Compound & Symmetry & Case & Functional & Remark & Density of states within about 0.4 eV of the Fermi level [states/eV per atom] \\
\hline
rock-salt NbC & Fm-3m & Cu substituting for Nb, 1 in 16 & LDA (VWN) & - & 0.413 \\
orthorhombic CaTi$_{2}$IrO$_{8}$ (calcium titanium iridium oxide) & Cmmm, No. 65 & neutral O interstitial, 24-site supercell & r2SCAN & - & 0.419 \\
hexagonal CaRu$_{6}$P$_{4}$ (calcium ruthenium phosphide) & P$\bar{6}$m2, No. 187 & neutral Ru monovacancy (4-fold site), 33-site supercell & r2SCAN & doubtful: the average over energy may be far from the value at the Fermi level itself, and can even change the other way & 0.521 \\
tetragonal LaCoGe$_{3}$ (lanthanum cobalt germanide) & I4mm, No. 107 & - & rev-vdW-DF2 & - & 0.395 \\